Simulation summary

With r2SCAN+rVV10, we obtain for the reaction O-H* + O-Ni(C5H5)* → (O)2Ni* + CpH (later ligand exchange; following O-H* + NiCp2 → O-Ni(C5H5)* + CpH; the grafted Ni is bonded to one O and one OH of the surface) on amorphous SiO₂ surface bearing 4.1 OH groups per nm² (surface supercell of 1.45 nm²) (remark: one patch of a glass that a learned potential made) a TS distance between the H and C atoms that become bonded of 1.31 Å, a TS bond length of the O–H bond that is cleaved of 1.34 Å, a TS bond length r(Ni–C), shortest of 5 bonds broken in the reaction of 2.14 Å, a length of the longest of 5 scissile Ni–C bonds in the TS geometry of 2.93 Å and a lower bound on ν‡ (imaginary mode, absolute value) of 950 cm^-1.